{"formula": "BiSn3InAu3", "sg": "Pmmm, #47", "xc": "r²SCAN", "volume [Å³ per atom]": 25.1}
{"formula": "InCuAuNi", "sg": "P42/mmc, #131", "xc": "optB88-vdW", "density of states within about 0.4 eV of the Fermi level [states/eV per atom]": 0.426}
{"formula": "Au5Fe2Si", "sg": "Pbam, #55", "xc": "BEEF-vdW", "remark": "not the ground state", "formation energy [eV per atom]": 0.21}
{"formula": "In3Rh2Ru", "sg": "P4/mmm, #123", "xc": "MACE-MPA-0 (machine-learned potential)", "remark": "without LO-TO splitting", "highest zone-center phonon frequency [cm⁻¹]": 175}
{"formula": "Sc4AsS4", "sg": "I4/m, #87", "xc": "LDA", "density of states within about 0.2 eV of the Fermi level [states/eV per atom]": 0.296}
{"formula": "In2Ag4Ca3", "sg": "C2/m, #12", "xc": "r²SCAN", "volume [Å³ per atom]": 24.6}
{"formula": "VTe2", "sg": "P63mc, #186", "xc": "HSE06", "computed band gap [eV]": 0.00}
{"formula": "HgMg2Se2Te", "sg": "Cmc21, #36", "xc": "LMBJ", "mean electron effective mass [electron masses]": 0.25}